DFT results

With r²SCAN+rVV10, we obtain for the potassium thallium neptunium selenide K<sub>4</sub>TlNp<sub>3</sub>Se<sub>8</sub> (R-3m, no. 166) a density of electronic states at ε<sub>F</sub> of 0.29 per eV per atom.

With r²SCAN+U, we obtain for Li2V18O39 (C2/m) a density of electronic states at ε<sub>F</sub> of 0.096 per eV per atom.